Formula  System  Functional  Remark  Charge state stable throughout the band gap of amorphous In3GaZn2O8 [e]
an O vacancy with added F near the interface of amorphous HfO2 on amorphous In3GaZn2O8  2.9 Å into the amorphous In3GaZn2O8 from interface 1  HISS  one site in one model; shallow levels aren't counted  1